beta-gallium oxide (C2/m), H–Mg defect pair (H_{i}–Mg_{Ga}), charge +1, spin 1/2, on the Ga site with 6 O at a mean 2.00 Å, about C1 symmetry, nucleus: O with 2 Ga at 1.92 to 2.11 Å and 1 Mg at 2.13 Å, with the most spin by HSE06 => isotropic part of the ¹⁷O hyperfine tensor -52.8 MHz, A_dip(¹⁷O) (A∥ = A_iso + 2A_dip) -129 MHz, ¹⁷O nuclear quadrupole coupling e²Qq/h -14.0 MHz, EFG asymmetry parameter η 0.40, Voronoi atomic spin population ρ 0.877 electrons, PAW-sphere s spin population of the atom 0.013 electrons
HN(CH3)2 on N-terminated ε-TaN(10-11) by detailed balance with unit sticking on r2SCAN+rVV10//rev-vdW-DF2 (remark: the same calculation in rev-vdW-DF2 missed its lab check on binding energies) => log10 k_des(200 °C) in s⁻¹ -4.4, log10 k_des(300 °C) in s⁻¹ -0.7, log10 k_des(400 °C) in s⁻¹ 1.8